According to DFT (PBEsol), the band of the bend of OH bonded to Si (mixed with the Si-O stretch of OH bonded to Si; motion of the slab's own bonds; 5 modes per cell) at the reacting site after the step O-SiMe3* + Si2Cl6 → O-Si(SiCl3)Cl2* + SiMe3Cl (earlier: SiMe3(NMe2) binds at O-H and loses NMe2 as HNMe2; SiCl3 = trichlorosilyl) on SiO2(101) (α-cristobalite, 4.9 single silanols/nm²) (1.6 nm² cell) (remark: not checked against measurements; the product may have lower forms; rough, from few k-points) has a total in-plane IR intensity per cell (both components added) of 660 km/mol.